Calculated properties

Crystal & Case & Theory & Remark & Transition-state destabilization relative to the clean surface, both energies referenced to the gas (positive = less stable) [eV] \\
\hline
the reaction MoO2(acac)2* → MoO2(acac)* + acac* on Mo(110) precovered with 1.1 acac per nm² & 1.75 nm² cell, acac: acetylacetonate & rev-vdW-DF2 & this method missed its lab check on clean surfaces' barriers; the barrier may be far too high, as the path may not begin at the reactant's lowest pose; the search may have missed a lower arrangement of the layer; the clean surface's value is doubtful & 0.27 \\
reaction Ti(N(CH3)2)3(Cp)* → Ti(cyclo[CCHCHCHCH])(N(CH3)2)3* + H* on Si-terminated C54-TiSi2(111) precovered with 8.8 Cl per nm² & A = 1.82 nm² & optB88-vdW//rev-vdW-DF2 & the same calculation in rev-vdW-DF2 missed its lab check on clean surfaces' barriers; the surface itself rearranges; counts from the reactant's rearranged layer; the top may be too high, as its layer is in a higher form than the reactant's; may include a further rebuilding of the surface; the clean surface was searched harder than the layer; it binds differently on the clean surface & 2.14 \\
reaction Ni(Me-amd)2* → Ni(CH3NC(CH3)NCH2)(Me-amd)* + H* on Ni/Si-terminated NiSi(111) precovered with 2.6 Si per nm² & 1.54 nm² cell, Me-amd: N,N'-dimethylacetamidinate & rev-vdW-DF2 & this method missed its lab check on clean surfaces' barriers; the saddle has no imaginary mode on a rigid slab; DFT didn't follow the whole path; it binds differently on the clean surface & 2.17 \\
reaction Co(acac)2* → Co(CH3C(O)CHC(CH2)O)(acac)* + H* on Co/Si-terminated CoSi(100) precovered with 2.6 N(CH3)2 per nm² & 1.56 nm² cell, acac: acetylacetonate & r2SCAN+rVV10//rev-vdW-DF2 & the same calculation in rev-vdW-DF2 missed its lab check on clean surfaces' barriers; the slab's lower magnetic state isn't used; may be off by tenths of an eV, from the treatment of spin; may be bound too weakly, as this method favours another spin & 1.86 \\
the reaction IrCl(CO)3* → IrCl(CO)2* + CO* on Si-terminated IrSi(011) (axes b < a < c) precovered with 19.1 Ir per nm² & 1.57 nm² cell & optB88-vdW//rev-vdW-DF2 & the same calculation in rev-vdW-DF2 missed its lab check on clean surfaces' barriers; the clean surface's value is doubtful & -0.63 \\
reaction H2* → 2 H* on Ru(10-15) precovered with 1.8 dmpd per nm² & 1.69 nm² cell, dmpd: 2,4-dimethylpentadienyl & RPBE//rev-vdW-DF2 & the clean surface's cell may differ in width & -0.03 \\
reaction Ir(EtCp)(chd)* → Ir(EtCp)* + chd* on Ir(211) precovered with 7.7 CO per nm² & 1.82 nm² cell, chd: 1,3-cyclohexadiene & RPBE//rev-vdW-DF2 & the barrier may be far too high, as the path may not begin at the reactant's lowest pose; the saddle has no imaginary mode on a rigid slab; the clean surface's value is doubtful & 5.00 \\
the reaction Ta(CH3)3Cl2* → Ta(CH3)3Cl* + Cl* on Al-terminated Al3Ta(110) precovered with 17.2 H per nm² & 1.4 nm² cell & optB88-vdW//rev-vdW-DF2 & the same calculation in rev-vdW-DF2 missed its lab check on clean surfaces' barriers; the barrier may be too high, as the path starts above the reactants' lowest state; the surface itself rearranges; the layer rearranges into a higher form than its reference, and a lower one may exist; the search may have missed a lower arrangement of the layer; may include a further rebuilding of the surface; it binds differently on the clean surface & 0.46 \\
SiH2I2* → SiHI2* + H* on the Si-terminated TaSi2(10-12) surface with 7.9 CH3O/nm² preadsorbed & A = 1.53 nm² & rev-vdW-DF2 & this method missed its lab check on clean surfaces' barriers; the layer has a lower arrangement that the search missed; the surface itself rearranges; counts from the reactant's rearranged layer; the top may be too high, as its layer is in a higher form than the reactant's; the search may have missed a lower arrangement of the layer; may include a further rebuilding of the surface; it binds differently on the clean surface; the clean surface's value is doubtful & 2.23 \\
SiH3Cl* → SiH3* + Cl* on CsCl-type RuSi(110), Ru/Si termination, 16.5 Ru per nm² precoverage & A = 0.97 nm² & optB88-vdW//rev-vdW-DF2 & the same calculation in rev-vdW-DF2 missed its lab check on clean surfaces' barriers; the surface itself rearranges; the program warned about an electronic state; only an estimate, as no saddle converged; a reactant or product has no intact minimum; it binds differently on the clean surface & 0.40 \\
CH3OH* → CH3* + OH* on the Rh(111) surface with 1.9 (Cp) nm⁻² preadsorbed & A = 1.57 nm² & rev-vdW-DF2 & this method missed its lab check on clean surfaces' barriers; a lower path, on which other bonds change too, may exist; it binds differently on the clean surface; the clean surface's cell may differ in width & 0.27 \\
adsorbed AlH(CH3)2 → adsorbed Al(CH3)2 + adsorbed H on Al/Ni-terminated NiAl(110) bearing 3.0 Me-amd ligands per nm² & 1.64 nm² cell, Me-amd: N,N'-dimethylacetamidinate & rev-vdW-DF2 & this method missed its lab check on clean surfaces' barriers; the clean surface's cell may differ in width & 0.78 \\
reaction SiH3Cl* → SiH3* + Cl* on Si-terminated tetragonal MoSi2(112) precovered with 3.6 (Cp) per nm² & A = 1.65 nm² & r2SCAN+rVV10//rev-vdW-DF2 & the same calculation in rev-vdW-DF2 missed its lab check on clean surfaces' barriers; the barrier may be too high, as the path starts above the reactants' lowest state; the layer rearranges into a higher form than its reference, and a lower one may exist; the search may have missed a lower arrangement of the layer; the clean surface's cell may differ in width & 0.93 \\
adsorbed NbBr5 reacting with adsorbed Si to give adsorbed NbBr4 plus adsorbed SiBr on the Si-terminated (10-12) surface of NbSi2 precovered with 13.7 Si per nm² & A = 1.53 nm² & rev-vdW-DF2 & this method missed its lab check on clean surfaces' barriers; the layer has a lower arrangement that the search missed; the surface itself rearranges & 1.48 \\
reaction AlH3(N(CH3)3)* → AlH2(N(CH3)3)* + H* on Al-terminated Al3Ti(110) precovered with 7.1 Br per nm² & A = 1.4 nm² & optB88-vdW//rev-vdW-DF2 & the same calculation in rev-vdW-DF2 missed its lab check on clean surfaces' barriers; the layer has a lower arrangement that the search missed; the surface itself rearranges; the layer rearranges into a higher form than its reference, and a lower one may exist; the search may have missed a lower arrangement of the layer; may include a further rebuilding of the surface; it binds differently on the clean surface & 0.47 \\
reaction Cu(P(CH3)3)(acac)* → Cu(P(CH3)3)* + acac* on Al-terminated θ-CuAl2(001) precovered with 15.9 Al per nm² & 1.83 nm² cell, acac: acetylacetonate & r2SCAN+rVV10//rev-vdW-DF2 & the same calculation in rev-vdW-DF2 missed its lab check on clean surfaces' barriers; the saddle has no imaginary mode on a rigid slab; it binds differently on the clean surface; the clean surface's value is doubtful & 0.75 \\
reaction SiH3N(CH3)2* → N(CH3)2* + SiH3* on Ni-terminated δ-Ni2Si(100) (axes b < a < c) precovered with 13.4 Si per nm² & A = 1.05 nm² & optB88-vdW//rev-vdW-DF2 & the same calculation in rev-vdW-DF2 missed its lab check on clean surfaces' barriers; the surface itself rearranges; it binds differently on the clean surface & 0.87 \\
reaction RuCl2(CO)3* → RuCl2(CO)2* + CO* on Al-terminated RuAl(100) whose surface already holds 3.7 C2H5 per nm² & A = 1.07 nm² & optB88-vdW//rev-vdW-DF2 & the same calculation in rev-vdW-DF2 missed its lab check on clean surfaces' barriers; it binds differently on the clean surface & 1.09 \\
reaction SiH3CH3* → SiH2CH3* + H* on Si-terminated PtSi(011) (axes b < a < c) precovered with 3.8 CH3 per nm² & A = 1.58 nm² & RPBE//rev-vdW-DF2 & it binds differently on the clean surface & 0.40 \\
reaction NiCp(NO)* → Ni(Cp)* + NO* on Si-terminated NiSi2(111) precovered with 15.6 Ni per nm² & A = 1.15 nm² & rev-vdW-DF2 & this method missed its lab check on clean surfaces' barriers; it binds differently on the clean surface & -0.54 \\
the reaction Co(tmeda)Cl2* → CoCl2* + tmeda* on Si-terminated CoSi2(111) precovered with 8.1 H per nm² & 1.49 nm² cell, tmeda: tetramethylethylenediamine & r2SCAN+rVV10//rev-vdW-DF2 & the same calculation in rev-vdW-DF2 missed its lab check on clean surfaces' barriers; the layer has a lower arrangement that the search missed; the clean surface was searched harder than the layer; the clean surface's value is doubtful & 0.09 \\
surface step SiH4* + Br* → SiH3* + HBr* on the Si-terminated Mo3Si(110) surface carrying 7.4 preadsorbed Br per nm² & A = 1.35 nm² & r2SCAN+rVV10//rev-vdW-DF2 & the same calculation in rev-vdW-DF2 missed its lab check on clean surfaces' barriers; the barrier may be too high, as the path starts above the reactants' lowest state; the layer rearranges into a higher form than its reference, and a lower one may exist; only an estimate, as no saddle converged; it binds differently on the clean surface & 4.33 \\